DFT results

Calculations on a complex of a germanium atom occupying a silicon lattice site and an arsenic atom occupying a silicon lattice site (Ge_Si–As_Si) in α-quartz silica (P3_221) (charge 0, spin 1/2, about C1 symmetry, nucleus: O with 1 Si at 1.63 Å and 1 As at 1.73 Å, 1.73 Å from the atom with the most spin) with HSE06 hybrid DFT (remark: this charge is never the stable one) yield an isotropic ¹⁷O hyperfine coupling a of -25.2 MHz, an axial ¹⁷O hyperfine coupling b (A∥ = a + 2b) of -5.60 MHz, a quadrupole coupling eQVzz/h of ¹⁷O of -7.81 MHz, a field-gradient asymmetry η of 0.24, a net spin on the atom (in its Voronoi cell) of 0.028 electrons and a net s spin on the atom (in its PAW sphere) of 0.003 electrons.